Computed values

crystal, system, functional, remark, barrier height from the adsorbed reactant to the transition state [eV]
AlCl4* → AlCl3* + Cl* step on a θ-CuAl2(101) slab with mixed Al/Cu termination, -, RPBE//rev-vdW-DF2, -, 0.30
the reaction Si2H6* → SiH3SiH2* + H* on Mo(110) precovered with 6.2 I per nm², 1.12 nm² cell, RPBE//rev-vdW-DF2, "it may split as it lands; the saddle is mainly another motion than the bond's breaking; a reactant or product has no intact minimum; the reactant is unbound in this method, so this means little", 0.67